Computed values

Task: estimate the rev-vdW-DF2 result for an ordered monolayer of the phosphonic acid C6H7O3P (R-PO(OH)2 → RPO3H* + H*, R = phenyl, H* on a surface anion) on bare hexagonal La2O3(0001) (surface density 4.99 molecules per nm², 2 in each cell) (remark: this kind of calculation missed its lab check; such tilts were far too large; protons moved, so the layer isn't quite the equation's product; includes a rearrangement of the surface).
Answer: avg. tail tilt vs. surface normal 17 degrees

Task: estimate the rev-vdW-DF2 result for an ordered monolayer of the alkyne C8H6 (R-C≡CH → RCC* + ½ H2, R = phenyl) on pristine Rh(111) (surface density 4.6 molecules per nm², 2 in each cell) (remark: this kind of calculation missed its lab check; such tilts were far too large).
Answer: avg. tail tilt vs. surface normal 17.5 degrees

Q: What does rev-vdW-DF2 give for an ordered monolayer of the aminosilane C15H36N2Si (O-H* + R-SiMe2(NMe2) → O-SiMe2R* + HNMe2, R = 11-aminoundecyl) on hydroxylated α-Al2O3(0001), with 15.3 bridging OH per nm² (3.41 molecules per nm², 2 per cell) (remark: this kind of calculation missed its lab check; such tilts were far too large)?
A: The avg. tail tilt vs. surface normal is 45.5 degrees.

Task: estimate the rev-vdW-DF2 result for an ordered monolayer of the thiol C6HF5S (R-SH → RS* + H*, R = pentafluorophenyl, H* on a surface anion) on bare rutile TiO2(110) (3.49 molecules per nm², 2 per cell) (remark: this kind of calculation missed its lab check; sensitive to the slab's thickness; such tilts were far too large; not every molecule is bonded to the surface; protons moved, so the layer isn't quite the equation's product).
Answer: avg. tail tilt vs. surface normal 49.5 degrees

Q: What does rev-vdW-DF2 give for an ordered monolayer of the thiol C11H24OS (R-SH → RS* + H*, R = 11-hydroxyundecyl, H* on a surface anion) on bare wurtzite ZnO(10-10) (4.47 molecules per nm², 3 per cell) (remark: this kind of calculation missed its lab check; such tilts were far too large)?
A: The avg. tail tilt vs. surface normal is 39.7 degrees.

Task: estimate the rev-vdW-DF2 result for an ordered monolayer of C6H6O (R-OH → RO* + ½ H2, R = phenyl) on clean NiAl(110) (surface density 3.46 molecules per nm², 2 in each cell) (remark: this kind of calculation missed its lab check; such tilts were far too large).
Answer: avg. tail tilt vs. surface normal 19 degrees

Q: What does rev-vdW-DF2 give for an ordered monolayer of the thiol C6H6S (R-SH → RS* + H*, R = phenyl, H* on a surface anion) on bare AlN(10-10) (4.32 molecules per nm², 2 per cell) (remark: this kind of calculation missed its lab check; such tilts were far too large)?
A: The avg. tail tilt vs. surface normal is 37 degrees.

Task: estimate the rev-vdW-DF2 result for an ordered monolayer of the carboxylic acid C9H18O2 (R-COOH → RCOO* + H*, R = octyl, H* on a surface anion) on bare rutile SnO2(110) (surface density 4.66 molecules per nm², 2 in each cell) (remark: this kind of calculation missed its lab check; sensitive to the slab's thickness; such tilts were far too large; not every molecule is bonded to the surface; protons moved, so the layer isn't quite the equation's product).
Answer: avg. tail tilt vs. surface normal 39 degrees